Task: estimate the r²SCAN result for RuPtAgAl<sub>3</sub> (space group Amm2).
Answer: electron-phonon resistivity at 300 K 40 micro-ohm cm